Simulation summary

Formula; System; Method; Remark; Result
(110)-oriented Si with an otherwise H-saturated surface; reaction GeH3SiH3(g) → GeH2SiH3* + H* (dissociative adsorption) at two bonded surface atoms (bare Si and bare Si), slab area 1.25 nm² per cell; transition-state theory on r²SCAN+rVV10; this method missed its lab check on barriers; "log10 of the rate constant of crossing the barrier in s⁻¹ (from the adsorbed state, 800 °C) 10.8; log10 of the rate constant of crossing the barrier in s⁻¹ (from the adsorbed state, 1000 °C) 11.1"
Mo(110) with 0.9 I per nm² on its terrace; etch step *Mo + *I → MoI(g) (the Mo is an adatom, and takes I from the terrace), 1.12 nm² cell; transition-state theory on r²SCAN+rVV10; "not checked against measurements; the products lie above the transition state"; "log10 of the rate constant of crossing the barrier in s⁻¹ (25 °C) 7.5; log10 of the rate constant of crossing the barrier in s⁻¹ (250 °C) 9.6; log10 of the rate constant of crossing the barrier in s⁻¹ (600 °C) 10.8"
hydrogen-passivated silicon (110) surface outside the reaction site; "reaction SiH3* → SiH* + H2(g) (elimination from an adsorbed fragment; the group's H leaves with one of its own H atoms) at two bonded surface atoms (Ge-SiH3 and Ge-H), periodic surface cell, 1.25 nm²"; transition-state theory on RPBE//r²SCAN+rVV10; not checked against measurements; "log10 of the rate constant of crossing the barrier in s⁻¹ (400 °C) -1.4; log10 of the rate constant of crossing the barrier in s⁻¹ (600 °C) 2.0; log10 of the rate constant of crossing the barrier in s⁻¹ (800 °C) 4.2; log10 of the rate constant of crossing the barrier in s⁻¹ (1000 °C) 5.7"
clean InN(10-10); "reaction B(C2H5)3(g) → B(C2H5)2* + C2H5* (dissociative adsorption; B(C2H5)2 goes to the N atom and C2H5 to the In atom) at two bonded surface atoms (bare In and bare N), 1.61 nm² cell"; transition-state theory on rev-vdW-DF2//r²SCAN+rVV10; r2SCAN+rVV10 missed its lab check on barriers; "log10 of the rate constant of crossing the barrier in s⁻¹ (from the adsorbed state, 400 °C) 9.6; log10 of the rate constant of crossing the barrier in s⁻¹ (from the adsorbed state, 550 °C) 10.2; log10 of the rate constant of crossing the barrier in s⁻¹ (from the adsorbed state, 700 °C) 10.6"
Ge(111), with one H on each top Ge atom; etch step (*Ge)3GeH + HF(g) + H2O(g) → (*Ge)2GeHF + *GeH + H2O(g) (HF breaking the Ge-Ge back bond, with H2O as the proton's relay), 1.25 nm² cell; transition-state theory on r²SCAN+rVV10; this method missed its lab check on barriers; "log10 of the rate constant of crossing the barrier in s⁻¹ (from the adsorbed state, 25 °C) -24.7; log10 of the rate constant of crossing the barrier in s⁻¹ (from the adsorbed state, 250 °C) -9.3; log10 of the rate constant of crossing the barrier in s⁻¹ (from the adsorbed state, 600 °C) -1.1"
Nb(110) whose terrace holds 3.3 F atoms per nm²; etch step *NbO + *F → NbOF(g) (the Nb is an adatom, and takes F from the terrace), 1.23 nm^2 surface supercell; transition-state theory on rev-vdW-DF2//r²SCAN+rVV10; "not checked against measurements; its electronic state is in doubt; the products lie above the transition state"; "log10 of the rate constant of crossing the barrier in s⁻¹ (25 °C) 4.7; log10 of the rate constant of crossing the barrier in s⁻¹ (250 °C) 8.3; log10 of the rate constant of crossing the barrier in s⁻¹ (600 °C) 10.3"
W(110) clean surface; "reaction C5H5* + H* → CpH (ligand's removal by adsorbed hydrogen; following CpH → C5H5* + H*), periodic surface cell, 1.13 nm²"; transition-state theory on r²SCAN+rVV10; "not checked against measurements; the products lie above the transition state"; "log10 of the rate constant of crossing the barrier in s⁻¹ (100 °C) 0.7; log10 of the rate constant of crossing the barrier in s⁻¹ (200 °C) 3.4; log10 of the rate constant of crossing the barrier in s⁻¹ (300 °C) 5.1; log10 of the rate constant of crossing the barrier in s⁻¹ (400 °C) 6.3"
otherwise H-passivated 4H-SiC(0001) surface with bilayer-high steps; "reaction H2O(g) → OH* + H* (dissociative adsorption; OH goes to the Si atom and H to the C atom) at an atom of a step's edge and a top atom bonded to it (bare C and bare Si), periodic surface cell, 2.62 nm²"; transition-state theory on r²SCAN+rVV10; this method missed its lab check on barriers; "log10 of the rate constant of crossing the barrier in s⁻¹ (from the adsorbed state, 1100 °C) 12.0; log10 of the rate constant of crossing the barrier in s⁻¹ (from the adsorbed state, 1350 °C) 12.1; log10 of the rate constant of crossing the barrier in s⁻¹ (from the adsorbed state, 1600 °C) 12.2"